Calculated properties

At the HSE06 level, a silicon vacancy close to the Si(111)/Si₃N₄ interface (depth 7.0 Å in Si (interface 1), site coordinated by 4 Si) (remark: one site in one model) shows a total spin magnetization in charge state -1 of 1 μB, a shortest Si-Si distance across the vacancy in charge state -1 of 2.92 Å and a peak single-atom spin from Hirshfeld population analysis, on Si, in the -1 charge state of 0.24 μB.

At the RPBE//rev-vdW-DF2 level, the reaction Cu(Me-amd)* → Cu* + Me-amd* on Al-terminated θ-CuAl2(001) precovered with 16.4 H per nm² (1.46 nm² cell, Me-amd: N,N'-dimethylacetamidinate) (remark: the surface itself rearranges; the layer rearranges into a higher form than its reference, and a lower one may exist; an adsorbed state may be short-lived; it may split as it lands; the saddle has no imaginary mode on a rigid slab; the search may have missed a lower arrangement of the layer; may include a further rebuilding of the surface) shows a reaction barrier measured from the adsorbed reactant of 0.20 eV.

According to r2SCAN, cleavage along a (111) plane doped with Bi at Ir sites in cubic iridium [Fm3̄m] (Bi areal density 3.91 nm⁻², i.e. 1 per 4 in-plane primitive cells, uncharged cell, interlayer spacing 2.22 Å at the cut) has a decohesion stress at 0.25 Å opening without atomic relaxation of 26.5 GPa, a decohesion stress at 0.45 Å opening without atomic relaxation of 30.1 GPa, a decohesion stress at 0.65 Å opening without atomic relaxation of 27.5 GPa, a decohesion stress at 0.9 Å opening without atomic relaxation of 21.7 GPa, a decohesion stress at 1.4 Å opening without atomic relaxation of 11.4 GPa and a decohesion stress at 2.2 Å opening without atomic relaxation of 3.41 GPa.

At the DD-RSH-CAM level, Au_Ga in CuAu-ordered AlGaAs₂ [P4̄m2] (ordered phase of the alloy) shows a 0–0 transition energy for hole capture starting from charge state -2 of 1.01 eV, a structural relaxation energy after a defect of charge -2 captures a hole of 0.13 eV, a mean energy of the phonons coupled to hole capture by a centre of charge -2 of 31 meV, a Huang–Rhys factor S (lower bound, hole capture, q = -2) of 4.2, a classical activation barrier to radiationless hole capture at a centre of charge -2 of 1.53 eV and a peak emission energy Eem for hole capture at charge -2 (if radiative) of 0.89 eV.